Simulation summary

compound & case & method & remark & result \\
\hline
InGaZnO4 (amorphous) & O atom (bonded to 2 In, 1 Ga and 1 Zn; 2.77 Å from the defect) at an O vacancy holding one H (charge +1; as H on metal; the missing O was bonded to 1 In, 1 Ga and 1 Zn; nearest metals In at 1.9 Å, Ga at 2.3 Å, Zn at 2.4 Å, In at 2.8 Å and In at 3.4 Å) & LAK on r²SCAN geometries & such values missed their lab check; a learned potential made the glass & quadrupole coupling C_Q of ¹⁷O -2.71 MHz \\
cadmium-doped Hf0.5Zr0.5O2, monoclinic P21/c polymorph, 3.12% cation-site substitution, 1.56% of O sites vacant as compensation & zero stress, one Zr16Hf15CdO63 special quasirandom structure (SQS) & HSE06 on r²SCAN+rVV10 geometries & not checked against measurements & energy relative to the polar Pca21 phase -64.1 meV per formula unit \\
gaseous Hf(OMe)4 & name: tetramethoxohafnium & ωB97M-V//ωB97X-D3(BJ) & not checked against measurements; the ion is at best metastable & adiabatic electron affinity -0.78 eV; anion vertical detachment energy 1.05 eV \\
Ti-decorated bcc Mo Σ11(332)[1-10] symmetric tilt GB & substituted for Mo, areal solute concentration 1.07 atoms/nm² & DFT-r2SCAN & the solute's site lies off the boundary plane & shortest Ti-Mo distance 2.70 Å; Bader charge of the Ti solute 1.22 e; expansion normal to the boundary, relative to the clean one 0.00 Å \\